Computed values

Formula, Space group, Functional, Result
SrTiRhP2, I-4m2, r²SCAN, average atomic basin volume of strontium from Bader analysis 19.0 Å³; average atomic basin volume of titanium from Bader analysis 10.0 Å³; average atomic basin volume of rhodium from Bader analysis 19.7 Å³; average atomic basin volume of phosphorus from Bader analysis 24.2 Å³
RuW₄Ta₅, "P4/mmm, tetragonal", r²SCAN, average atomic basin volume of tantalum from Bader analysis 14.4 Å³; average atomic basin volume of tungsten from Bader analysis 18.7 Å³; average atomic basin volume of ruthenium from Bader analysis 18.9 Å³
C14H14CuN2O6, P-1, r2SCAN+rVV10, average atomic basin volume of nitrogen from Bader analysis 12.7 Å³; average atomic basin volume of hydrogen from Bader analysis 5.7 Å³; average atomic basin volume of copper from Bader analysis 9.3 Å³; average atomic basin volume of carbon from Bader analysis 9.5 Å³; average atomic basin volume of oxygen from Bader analysis 15.9 Å³
In₃Tl₂KBr₆, "C2/m, monoclinic", r2SCAN+rVV10, average atomic basin volume of potassium from Bader analysis 21.1 Å³; average atomic basin volume of thallium from Bader analysis 31.2 Å³; average atomic basin volume of indium from Bader analysis 29.8 Å³; average atomic basin volume of bromine from Bader analysis 38.4 Å³
Ni2Rh2Zn3, C2/m, r²SCAN, average atomic basin volume of nickel from Bader analysis 11.7 Å³; average atomic basin volume of rhodium from Bader analysis 16.0 Å³; average atomic basin volume of zinc from Bader analysis 10.9 Å³
NaRb₅F₆, "C2/m, monoclinic", r²SCAN, average atomic basin volume of rubidium from Bader analysis 25.6 Å³; average atomic basin volume of sodium from Bader analysis 9.6 Å³; average atomic basin volume of fluorine from Bader analysis 18.3 Å³
InZnF₄, "P1, triclinic", r²SCAN, average atomic basin volume of zinc from Bader analysis 9.0 Å³; average atomic basin volume of indium from Bader analysis 15.6 Å³; average atomic basin volume of fluorine from Bader analysis 12.5 Å³
La (lanthanum), "P6/mmm, hexagonal", r²SCAN, average atomic basin volume of lanthanum from Bader analysis 37.3 Å³
InHf₄C₂P, "P6̄m2, hexagonal", r²SCAN, average atomic basin volume of hafnium from Bader analysis 13.2 Å³; average atomic basin volume of indium from Bader analysis 28.3 Å³; average atomic basin volume of carbon from Bader analysis 14.6 Å³; average atomic basin volume of phosphorus from Bader analysis 20.9 Å³
Al₂CuAgO₄, "P6̄m2, hexagonal", r²SCAN, average atomic basin volume of silver from Bader analysis 16.4 Å³; average atomic basin volume of copper from Bader analysis 13.3 Å³; average atomic basin volume of aluminum from Bader analysis 3.2 Å³; average atomic basin volume of oxygen from Bader analysis 11.9 Å³
MgCu₃Ba₂F₁₄, "P1̄, triclinic", r²SCAN, average atomic basin volume of barium from Bader analysis 22.8 Å³; average atomic basin volume of copper from Bader analysis 7.4 Å³; average atomic basin volume of magnesium from Bader analysis 5.0 Å³; average atomic basin volume of fluorine from Bader analysis 12.8 Å³
In₅Te₆, "C2/m, monoclinic", r2SCAN+rVV10, average atomic basin volume of indium from Bader analysis 21.3 Å³; average atomic basin volume of tellurium from Bader analysis 38.0 Å³
C₁₂H₈AgAsF₆N₄S, "P1̄, triclinic", r2SCAN+rVV10, average atomic basin volume of silver from Bader analysis 20.9 Å³; average atomic basin volume of carbon from Bader analysis 9.9 Å³; average atomic basin volume of arsenic from Bader analysis 5.0 Å³; average atomic basin volume of nitrogen from Bader analysis 12.8 Å³; average atomic basin volume of hydrogen from Bader analysis 6.0 Å³; average atomic basin volume of sulfur from Bader analysis 22.4 Å³
CuZn2InSe4, I-42m, r²SCAN, average atomic basin volume of copper from Bader analysis 15.5 Å³; average atomic basin volume of zinc from Bader analysis 14.9 Å³; average atomic basin volume of indium from Bader analysis 20.8 Å³; average atomic basin volume of selenium from Bader analysis 30.7 Å³
Co₆WV, "P6̄m2, hexagonal", r²SCAN, average atomic basin volume of vanadium from Bader analysis 9.0 Å³; average atomic basin volume of tungsten from Bader analysis 13.2 Å³; average atomic basin volume of cobalt from Bader analysis 11.0 Å³
Rh₆Ti₂B, "Fm3̄m, cubic", r²SCAN, average atomic basin volume of titanium from Bader analysis 9.5 Å³; average atomic basin volume of rhodium from Bader analysis 16.0 Å³; average atomic basin volume of boron from Bader analysis 5.2 Å³
MgInGa3, P21/c, r²SCAN, average atomic basin volume of magnesium from Bader analysis 6.9 Å³; average atomic basin volume of indium from Bader analysis 26.4 Å³; average atomic basin volume of gallium from Bader analysis 23.5 Å³
BiNaGeO₄, "Pnma, orthorhombic", r²SCAN, average atomic basin volume of sodium from Bader analysis 8.3 Å³; average atomic basin volume of bismuth from Bader analysis 19.2 Å³; average atomic basin volume of germanium from Bader analysis 8.4 Å³; average atomic basin volume of oxygen from Bader analysis 16.6 Å³
HfTaMo2, P4/mmm, r²SCAN, average atomic basin volume of hafnium from Bader analysis 14.6 Å³; average atomic basin volume of tantalum from Bader analysis 15.8 Å³; average atomic basin volume of molybdenum from Bader analysis 19.5 Å³
VCrSe₃, "R3̄, rhombohedral", r²SCAN, average atomic basin volume of chromium from Bader analysis 10.8 Å³; average atomic basin volume of vanadium from Bader analysis 10.6 Å³; average atomic basin volume of selenium from Bader analysis 26.5 Å³
C₇H₇MgNO₆, "C2/c, monoclinic", r2SCAN+rVV10, average atomic basin volume of nitrogen from Bader analysis 13.9 Å³; average atomic basin volume of hydrogen from Bader analysis 3.1 Å³; average atomic basin volume of magnesium from Bader analysis 4.9 Å³; average atomic basin volume of carbon from Bader analysis 8.1 Å³; average atomic basin volume of oxygen from Bader analysis 16.6 Å³
Zr2CoSi, Pmc21, r²SCAN, average atomic basin volume of zirconium from Bader analysis 15.0 Å³; average atomic basin volume of cobalt from Bader analysis 18.5 Å³; average atomic basin volume of silicon from Bader analysis 21.4 Å³
La2AgAu3Ge4, P-4m2, r²SCAN, average atomic basin volume of lanthanum from Bader analysis 22.6 Å³; average atomic basin volume of silver from Bader analysis 19.8 Å³; average atomic basin volume of gold from Bader analysis 24.0 Å³; average atomic basin volume of germanium from Bader analysis 18.4 Å³
RhRb₂Te₃O₁₂, "R3̄m, rhombohedral", r²SCAN, average atomic basin volume of rubidium from Bader analysis 27.1 Å³; average atomic basin volume of rhodium from Bader analysis 10.8 Å³; average atomic basin volume of tellurium from Bader analysis 8.5 Å³; average atomic basin volume of oxygen from Bader analysis 14.0 Å³
HfAs₂ (hafnium diarsenide), "I4/mcm, tetragonal", r²SCAN, average atomic basin volume of hafnium from Bader analysis 13.7 Å³; average atomic basin volume of arsenic from Bader analysis 22.2 Å³
V2Mo4Al3C3, C2/c, r²SCAN, average atomic basin volume of vanadium from Bader analysis 10.0 Å³; average atomic basin volume of molybdenum from Bader analysis 15.9 Å³; average atomic basin volume of aluminum from Bader analysis 13.7 Å³; average atomic basin volume of carbon from Bader analysis 9.4 Å³
ZnAuCu₂Mg₂Sc₂, "P4̄m2, tetragonal", r²SCAN, average atomic basin volume of scandium from Bader analysis 11.4 Å³; average atomic basin volume of magnesium from Bader analysis 6.0 Å³; average atomic basin volume of copper from Bader analysis 22.7 Å³; average atomic basin volume of gold from Bader analysis 30.4 Å³; average atomic basin volume of zinc from Bader analysis 25.2 Å³
PtFeSc₂C, "P4/mmm, tetragonal", r²SCAN, average atomic basin volume of scandium from Bader analysis 10.1 Å³; average atomic basin volume of iron from Bader analysis 13.6 Å³; average atomic basin volume of platinum from Bader analysis 28.7 Å³; average atomic basin volume of carbon from Bader analysis 12.7 Å³
AlAu₂Zr₃, "Fd3̄m, cubic", r²SCAN, average atomic basin volume of zirconium from Bader analysis 18.6 Å³; average atomic basin volume of gold from Bader analysis 26.4 Å³; average atomic basin volume of aluminum from Bader analysis 9.0 Å³
YbAl3AmO7, Cmm2, r²SCAN, average atomic basin volume of ytterbium from Bader analysis 14.2 Å³; average atomic basin volume of aluminum from Bader analysis 3.5 Å³; average atomic basin volume of americium from Bader analysis 19.4 Å³; average atomic basin volume of oxygen from Bader analysis 15.8 Å³
Sr3Ga4Al2, C2/m, r²SCAN, average atomic basin volume of strontium from Bader analysis 20.3 Å³; average atomic basin volume of gallium from Bader analysis 31.3 Å³; average atomic basin volume of aluminum from Bader analysis 19.1 Å³
TaPbSe₂, "P6̄m2, hexagonal", r²SCAN, average atomic basin volume of lead from Bader analysis 32.0 Å³; average atomic basin volume of tantalum from Bader analysis 14.3 Å³; average atomic basin volume of selenium from Bader analysis 25.9 Å³